Calculated properties

When cubic TeO3 (tellurium trioxide) (space group Im-3, No. 204) is calculated with r2SCAN+rVV10, the energy of formation is -1.0 eV/atom. In the lab, TeO3 (R-3c) shows a formation enthalpy of -348 kJ/mol (298 K). We ran r²SCAN on monoclinic PbHfO4 (space group P2/c, No. 13) and found that its net moment is 0.0 μB/atom. When β-In0.25Ga1.75O3/β-AlGaO3 on β-Al0.25Ga1.75O3(−201) is calculated with a dielectric-dependent hybrid + spin-orbit coupling (remark: this method failed a lab check: barrier for holes), the hole barrier from the first layer into the second is 0.354 eV. We ran r²SCAN on Au3Tl on amorphous ZrO2 (remark: a learned potential made the glass) and found that its work function of the parted electrode is 4.00 eV and its unrelaxed work of separation is 0.478 J/m². We ran r2SCAN+rVV10 on zinc-blende aluminum antimonide (111)B on rhombohedral KErTe2(0001), coincidence cell 2 and found that its work of separation is 0.659 J/m², its shortest distance across is 2.69 Å and its interface dipole is 3.01 eV. We ran r2SCAN+rVV10 with HSE06 band edges on P-3m1 MgBr2(0001) on R-3m YOF(0001), fit 2 and found that its valence offset (film less substrate) is -0.335 eV and its conduction offset (film less substrate) is -1.53 eV. We ran r2SCAN+rVV10 with HSE06 band edges on a cubic lithium chloride (100)/cubic bismuth orthosilicate (100) stack and found that its valence offset (film less substrate) is -0.394 eV and its conduction offset (film less substrate) is 2.67 eV. We ran r2SCAN+rVV10 on cubic lithium sulfide (110) on hexagonal gallium nitride (11-20) and found that its work of separation is 0.992 J/m², its shortest distance across is 1.95 Å and its interface dipole is -1.03 eV. We ran r²SCAN on a (310)-oriented surface of tetragonal Ti3P (space group P42/n, No. 86) and found that its surface energy is 2.1 J/m2. We ran r2SCAN+rVV10 on bcc tungsten(110) on hexagonal aluminum nitride (11-20) (remark: this method failed a lab check: work of separation) and found that its work of separation is 2.53 J/m². We ran r2SCAN+rVV10 with HSE06 band edges on orthorhombic Cu3Sn(001)/hexagonal aluminum nitride (10-10), coincidence cell 2 (remark: this method failed a lab check: a barrier's change between two metals on one substrate) and found that its electron barrier is 2.93 eV and its hole barrier is 2.72 eV. When CuPd(110) on CuAlO2(01−12) (delafossite structure) is calculated with r2SCAN+rVV10 with HSE06 band edges, the electron barrier is 1.87 eV. When orthorhombic YTa2N4 (space group Cmcm, No. 63) is calculated with r²SCAN, the shear modulus is 165 GPa and the Young's modulus is 410 GPa. We ran r2SCAN+rVV10 with HSE06 band edges on P21/c Co2Al9(101) on P42/nmc ZrO2(101) (remark: this method failed a lab check: a barrier's change between two metals on one substrate) and found that its electron barrier is 1.60 eV and its hole barrier is 4.09 eV. We ran r2SCAN+rVV10 on Fm-3m BaSe(100) on I4/mmm Sr4As2O(001) and found that its work of separation is 1.07 J/m², its shortest distance across is 3.01 Å and its interface dipole is 0.131 eV. We ran r²SCAN on a (10-11)-oriented surface of trigonal Lu2AgGa3 (space group P3m1, No. 156) and found that its surface energy is 1.4 J/m2.